First-principles data

We ran HSE12 on AgInTe2 [I-42d] (at 3 GPa) and found that its calculated Eg is 1.41 eV. In experiments on AgInTe2 (I-42d) at ambient pressure, the band gap is 1.0 eV (bulk).

When ordered Ge2.5Si2.5C2 [R3m, rhombohedral] (at 6 GPa) is calculated with GFN1-xTB (tight binding), the D(E) averaged from about 0.4 eV below to about 0.4 eV above EF is 0.179 states/eV per atom.

We ran DFT-HSE06 on Rb2KNbO4 [I-42m] and found that its formation enthalpy is -2.23 eV per atom.

When CsNa2PO4 [I-42m, tetragonal] is calculated with optB88-vdW, the calculated min. direct gap is 4.070 eV.

We ran DFT-r2SCAN on Ni2Ge [P4/nmm, tetragonal] and found that its formation enthalpy is -0.26 eV per atom. Measurements on Ni2Ge (Pnma) find a formation enthalpy of -110.1 kJ/mol.

When C4H5NO4Se [P-1, triclinic] is calculated with rVV10, the cell volume per atom is 10.5 Å³ per atom.

When WAs2 [Cmc21, orthorhombic] is calculated with PET-MAD-S 1.6 (machine-learned potential) (remark: without LO-TO splitting), the highest-frequency Γ mode without LO–TO splitting is 288 1/cm.

When ZnAg2SiTe3S [P1, triclinic] is calculated with DFT-PBEsol, the D_calc is 5.670 g/cm^3, the mean nearest-neighbour (NN) spacing is 2.417 Å, the cell parameter a is 6.031 Å, the length of lattice vector b is 6.137 Å, the lattice parameter c is 7.070 Å and the mean first-shell distance ⟨R⟩ for the Zn site is 2.349 Å.

When ZnMn2CrO6 [R3, rhombohedral] (+1.5% isotropic strain within the (0001) plane) is calculated with CHGNet 0.3.0 (machine-learned potential), the strain energy is 3.057 meV/atom and the average in-plane normal stress (+ tensile, − compressive) is 3.199 GPa.

We ran BEEF-vdW on CdHfF6 [P3, trigonal] and found that its calculated Eg is 3.94 eV.

We ran MACE-MPA-0 (machine-learned potential) on SrGaP2O8 [C2/m, monoclinic] and found that its cell volume per atom is 13.3 Å³ per atom.

We ran SCAN+rVV10 on HfTi2B4 [Immm, orthorhombic] and found that its D(E) averaged from about 0.2 eV below to about 0.2 eV above EF is 0.290 states/eV per atom.

When K5AgAs2 [R-3m, rhombohedral] (cell parameters taken from Rb5AgAs2) is calculated with PET-OMat-S+D3(BJ) (machine-learned potential), the elastic tensor component C44 is 3.68 GPa, the isotropic Poisson ratio (VRH) is 0.272, the isotropic aggregate VP is 2.686 km/s, the transverse sound velocity vt of the polycrystalline aggregate is 1.503 km/s and the θD^el is 151.6 K.

When InLaS2 [R-3m, rhombohedral] is calculated with MACE-MPA-0 (machine-learned potential), the elastic tensor component C11 is 61.16 GPa, the elastic tensor component C12 is 18.27 GPa, the elastic tensor component C13 is 34.18 GPa, the elastic tensor component C33 is 156.4 GPa and the elastic tensor component C44 is -5.68 GPa.

We ran DFT-PBEsol on VAu2 [Cmcm, orthorhombic] (-1.5% uniaxial strain parallel to [100]) and found that its D(E) averaged from about 0.4 eV below to about 0.4 eV above EF is 0.929 states/eV per atom, its largest on-site spin moment is 1.839 μ_B, its strain energy is 2.168 meV/atom and its σ (uniaxial, tension positive) is -3.111 GPa.

We ran DFT-r2SCAN on Sb2CrO2S3 [I4/mmm, tetragonal] (AFM, alternating (101) planes) (remark: doubtful: it includes the strain energy of another functional's geometry) and found that its E − E(FM start) is 65.29 meV per Cr atom.